## ferroelectric orthorhombic HfO2, O_i–O_i pair, charge +1, spin 1/2, about C1 symmetry, nucleus: O with 3 Hf at 2.06 to 2.18 Å, 3.36 Å from the atom with the most spin
HSE06 results
remark: this charge is never the stable one; the electron may be partly the host's own
principal ¹⁷O hyperfine value (smallest in size): -0.34 MHz
principal ¹⁷O hyperfine value (middle in size): -0.39 MHz
principal ¹⁷O hyperfine value (largest in size): -10.7 MHz
core-polarization part of the isotropic ¹⁷O hyperfine coupling: 2.67 MHz

## HfZrO4 (Pc), W on Hf's site next to interstitial H, polar orthorhombic phase, Hf and Zr in alternate (001) planes, charge +1, spin 1, about C1 symmetry, nucleus: O with 1 H at 0.97 Å, 1 W at 2.13 Å, 1 Hf at 2.27 Å and 1 Zr at 2.36 Å, 2.13 Å from the atom with the most spin
HSE06 results
principal ¹⁷O hyperfine value (smallest in size): 1.04 MHz
principal ¹⁷O hyperfine value (middle in size): 2.28 MHz
principal ¹⁷O hyperfine value (largest in size): 5.38 MHz
core-polarization part of the isotropic ¹⁷O hyperfine coupling: 0.27 MHz